Calculated properties

D03 AlCu3 (biaxial ε_∥ = -1%, (111) plane) was studied in LDA (remark: without LO-TO splitting), where its highest-frequency Γ mode without LO–TO splitting equals 347 1/cm.
Within HSE06, AgTi2 (I4/mmm, no. 139) (under uniaxial strain of -1% in the [100] direction) (remark: without LO-TO splitting) is found to have a highest-frequency Γ mode without LO–TO splitting of 312 1/cm.
Within r2SCAN+D3(BJ), BiS3Si (P-31m, no. 162) (remark: without LO-TO splitting) is found to have a highest-frequency Γ mode without LO–TO splitting of 587 1/cm.
AlCTi2 (R-3m, no. 166) ((11-20) in-plane biaxial strain of -1.5%, no out-of-plane cell relaxation) was studied in PBEsol (remark: without LO-TO splitting), where its highest-frequency Γ mode without LO–TO splitting equals 691 1/cm.
Within r2SCAN, MnZrF6 (Fm-3m) (on the lattice of MnTiF6) (remark: without LO-TO splitting) is found to have a highest-frequency Γ mode without LO–TO splitting of 747 1/cm.
CSi4Sn (Imm2, no. 44) was studied in r2SCAN (remark: without LO-TO splitting), where its highest-frequency Γ mode without LO–TO splitting equals 557 1/cm.
Within HSE06, TiNbVW (F-43m) (-1.5% biaxial strain in the (001) plane) (remark: without LO-TO splitting) is found to have a highest-frequency Γ mode without LO–TO splitting of 235 1/cm.
Within HSE06, Cs4TlI4Cl (I4) (remark: without LO-TO splitting) is found to have a highest-frequency Γ mode without LO–TO splitting of 101 1/cm.